DFT results

Calculations on the product complex of the gas-phase ligand exchange NiCl2 + Al(N(CH3)2)3 → Ni(N(CH3)2)Cl + Al(N(CH3)2)2Cl (2S+1 = 3) with r2SCAN-D4//ωB97X-D3(BJ) (ωB97X-V for some structures) (remark: not checked against measurements) yield a relative enthalpy ΔH at 298 K (isolated reactants taken as zero) of -246.2 kJ/mol.

Calculations on the gas-phase adduct of Ta(CH₃)(OH)₂Cl₂ with H₂O preceding protonolysis to Ta(OH)₃Cl₂ and CH₄ (total electron spin 0) with PBE0-D3(BJ)//ωB97X-D3(BJ) (remark: not checked against measurements) yield a relative enthalpy ΔH at 298 K (isolated reactants taken as zero) of -46.7 kJ/mol.

Calculations on the reactant complex (RC) of the gas-phase abstraction reaction Nb(N(CH₃)₂)5 + CH₃ → Nb(CH₃NCH₂)(N(CH₃)₂)4 + CH₄ (multiplicity: doublet) with PBE0-D3(BJ)//ωB97X-D3(BJ) (remark: not checked against measurements) yield a relative enthalpy ΔH at 298 K (isolated reactants taken as zero) of -4.3 kJ/mol.

Calculations on the product complex (PC) for the ligand exchange WH₂(O)F₂(g) + AlH₃(g) → WH₃(O)F(g) + AlH₂F(g) (total electron spin 0) with ωB97M-V//ωB97X-D3(BJ) (ωB97X-V for some structures) (remark: not checked against measurements) yield a relative enthalpy ΔH at 298 K (isolated reactants taken as zero) of -239.7 kJ/mol.

With ωB97M-V//ωB97X-D3(BJ), we obtain for the reactant complex for gas-phase oxidative addition of Si₂H₆ to Mo(C₆H₆)(CO)₂ to give Mo(C₆H₆)(SiH₃)₂(CO)₂ (total electron spin 0) (remark: not checked against measurements) a relative enthalpy ΔH at 298 K (isolated reactants taken as zero) of -135.3 kJ/mol.

Calculations on an intermediate of the gas-phase protolysis Ta(OH)3Cl2 + H2O → Ta(OH)4Cl + HCl (singlet, whose only reacting bonds are the old H-O and the new Ta-O, off the path) with PBE0-D3(BJ)//ωB97X-D3(BJ) (remark: not checked against measurements) yield a relative enthalpy ΔH at 298 K (isolated reactants taken as zero) of -6.4 kJ/mol.

Calculations on the product complex (PC) for the ligand exchange Al(CH₃)₂Cl(g) + BCl₃(g) → Al(CH₃)Cl₂(g) + BCl₂CH₃(g) (total electron spin 0) with PW6B95-D3(BJ)//ωB97X-D3(BJ) (remark: not checked against measurements) yield a relative enthalpy ΔH at 298 K (isolated reactants taken as zero) of -138.2 kJ/mol.

With r2SCAN-D4//ωB97X-D3(BJ), we obtain for the reactant complex (RC) of the gas-phase abstraction reaction Ta(N(CH₃)₂)5 + CH₃ → Ta(CH₃NCH₂)(N(CH₃)₂)4 + CH₄ (multiplicity: doublet) (remark: not checked against measurements) a relative enthalpy ΔH at 298 K (isolated reactants taken as zero) of -5.2 kJ/mol.

Calculations on an intermediate of the gas-phase abstraction RhCl3 + GeH3 → RhCl2 + GeH3Cl (doublet intermediate bearing both the old and the new bond) with PBE0-D3(BJ)//ωB97X-D3(BJ) (remark: not checked against measurements; a ground state's spin is unsure) yield a relative enthalpy ΔH at 298 K (isolated reactants taken as zero) of -245.9 kJ/mol.

Calculations on the product complex of the gas-phase protolysis GaClF2 + HCl → GaCl2F + HF (singlet) with PW6B95-D3(BJ)//ωB97X-D3(BJ) (remark: not checked against measurements) yield a relative enthalpy ΔH at 298 K (isolated reactants taken as zero) of -67.6 kJ/mol.

With r2SCAN-D4//ωB97X-D3(BJ), we obtain for the reactant complex of the gas-phase abstraction Ni(tmeda)Cl2 + NH2 → Ni(CH3N(CH3)CH2CHN(CH3)CH3)Cl2 + NH3 (doublet; tmeda: tetramethylethylenediamine) (remark: not checked against measurements; spin-contaminated) a relative enthalpy ΔH at 298 K (isolated reactants taken as zero) of -64.8 kJ/mol.

Calculations on the product complex of the gas-phase protolysis Sc(Me-amd)Cp2 + CH3OH → Sc(CH3O)Cp2 + HMe-amd (singlet; HMe-amd: N,N'-dimethylacetamidine, Me-amd: N,N'-dimethylacetamidinate) with ωB97M-V//ωB97X-D3(BJ) (remark: not checked against measurements) yield a relative enthalpy ΔH at 298 K (isolated reactants taken as zero) of -84.3 kJ/mol.